Computed values

Task: estimate the r2SCAN result for a (110) thin film of intermetallic Ca$_{5}$ZnIn$_{4}$ (≈8 Å thick, In → Cd substitution at the outermost In sites) (remark: doubtful).
Answer: average DOS within approximately ±0.2 eV of the Fermi level 0.699 states/eV per atom

Task: estimate the PBEsol result for Nb substituting for Mo in HfMoSi (P31m) (1 in 9).
Answer: substitution energy 0.12 eV

Q: What does HSE06 give for a sulfur-on-fluorine substitution (2-fold site) in F8 Si1 Zn2 (C2/m, No. 12) (1/24 substitution)?
A: The calculated energy of the lowest unoccupied state relative to the highest occupied state is 3.053 eV, the net spin magnetic moment per cell is 1 Bohr magnetons and the highest spin moment of any atom is 0.565 Bohr magnetons.

Task: estimate the HSE03 result for the (101) surface of Hf5AlPb2 (I4/mcm) (4.9 Å film).
Answer: calculated electronic band gap 0.00 eV

Q: What does HSE06 give for a (100) slab of intermetallic VNi$_{3}$ (Pmmn, No. 59) (6.1 Å thick film)?
A: The E$_{vac}$ − E$_{F}$ is 4.91 eV.

Task: estimate the r2SCAN result for intermetallic Ti$_{3}$IrCo$_{2}$ (P$\bar{3}$m1, No. 164).
Answer: speed of sound (shear waves, polycrystal) 3.176 km s⁻¹ and θ$_{D}$ from the mean sound velocity 438.2 K

Q: What does r2SCAN give for intermetallic TiPt$_{5}$Au$_{3}$ (Imm2, No. 44)?
A: The volume is 15.9 Å³/atom.

Q: What does r²SCAN+SOC give for a neutral bismuth interstitial in As1 Bi1 La4 Se2 (P2/m, No. 10) (32-atom supercell)?
A: The average DOS within approximately ±0.4 eV of the Fermi level is 0.444 states/eV per atom.

Task: estimate the r2SCAN result for Bi1 Ca1 O6 Sb1 (P312, No. 149).
Answer: harmonic mean of the directional hole effective masses 3.504 mₑ and alloy formation enthalpy from the P$\bar{3}$1m parent compounds CaBi$_{2}$O$_{6}$ and CaSb$_{2}$O$_{6}$ 5.244 meV atom⁻¹

Q: What does PBEsol give for a (10$\bar{1}$0) slab of In3 Sb1 Te2 (P$\bar{3}$m1, No. 164) (7.5 Å thick film)?
A: The E$_{vac}$ − E$_{CBM}$ is 3.99 eV.

Task: estimate the TM result for a (100) slab of intermetallic IrNi (I4$_{1}$/amd, No. 141) (3.6 Å thick film).
Answer: average DOS within approximately ±0.2 eV of the Fermi level 1.928 states/eV per atom

Q: What does r2SCAN give for a (100) slab of intermetallic Rh$_{3}$Cu$_{7}$ (C2/m, No. 12) (12.9 Å thick film)?
A: The mean NN distance is 2.523 Å, the slab thickness between the outermost nuclei is 11.44 Å and the smallest interatomic separation is 2.480 Å.

Task: estimate the HSE06 result for Sb substituting for S (site 3 of 4) in Hg2Zn3S4Se (Cm) (1 in 20).
Answer: calculated widest gap in the density of states around E$_{F}$ 0.986 eV and calculated energy of the lowest unoccupied state relative to the highest occupied state 0.000 eV

Q: What does MACE-MPA-0 (machine-learned potential) give for the (101) surface of PdNiSn4 (P4/mmm) (7.3 Å film)?
A: The specific surface energy is 0.52 J/m².

Q: What does HSE06 give for a (010) thin film of As1 Nb1 P2 Ta2 (approximately 15 Å in thickness, {10-10}-oriented in the parent hexagonal frame, vanadium in place of the outermost tantalum) (remark: doubtful)?
A: The E$_{vac}$ − E$_{F}$ is 4.23 eV.

Task: estimate the GAM result for Al1 As1 In1 Sb1 (P3m1, No. 156).
Answer: volume 30.9 Å³/atom

Q: What does PBEsol give for a cobalt-on-nickel substitution in MgNiSi$_{3}$ (magnesium nickel silicide) (C2/m, No. 12) (1/10 substitution)?
A: The average DOS within approximately ±0.4 eV of the Fermi level is 0.265 states/eV per atom.

Q: What does BEEF-vdW give for Mn substituting for Sc in Sc2CrPt9 (P4/mmm) (1 in 4) (remark: doubtful: it includes the strain energy of another functional's geometry)?
A: The substitution energy is 2.63 eV.

Q: What does r2SCAN give for the (0001) surface of D024 TiPt3 (P63/mmc) (15.7 Å film)?
A: The specific surface energy is 1.97 J/m².

Task: estimate the PET-OMat-S (machine-learned potential) result for MgY$_{2}$Se$_{3}$ (magnesium yttrium selenide) (I4/mmm, No. 139).
Answer: formation energy from the elements -1.58 eV/atom

Q: What does r²SCAN+SOC give for intermetallic AuCuInSn$_{3}$ (P3m1, No. 156)?
A: The average DOS within approximately ±0.4 eV of the Fermi level is 0.373 states/eV per atom.

Task: estimate the optB86b-vdW result for an arsenic-on-sulfur substitution (site 4 of 5) in S5 Se3 Sn2 Zr2 (P3m1, No. 156) (1/20 substitution) (remark: doubtful: it includes the strain energy of another functional's geometry).
Answer: substitution energy 2.71 eV

Task: estimate the vdW-DF3-opt1 result for a neutral boron interstitial in intermetallic Pd$_{2}$AuAg$_{2}$In$_{2}$ (C2/m, No. 12) (28-atom supercell).
Answer: average DOS within approximately ±0.4 eV of the Fermi level 0.303 states/eV per atom

Q: What does BEEF-vdW give for B4 Fe1 Ni4 Pd2 Ru1 (Amm2, No. 38)?
A: The magnetization M is 0.21 μB per atom.